Simulation summary

Crystal  System  Functional  Remark  Distortion energy of the surface on adsorption [eV]  Deformation energy of the adsorbate [eV]  Interaction energy between the distorted adsorbate and distorted surface [eV]  Nonlocal dispersion contribution to the adsorption energy [eV]
AlMe2Cl-adsorbed Si(111) slab with one Cl atom on each top Si atom  coverage 0.87 per nm², intact  r²SCAN+rVV10  -  0.00  0.01  -0.39  -0.24
Hf(OMe)4 adsorbed on amorphous HfO2 with 6.7 OH per nm²  coverage 0.84 per nm², intact  r²SCAN+rVV10  one small patch, and a learned potential made the glass  2.48  4.15  -10.16  -1.14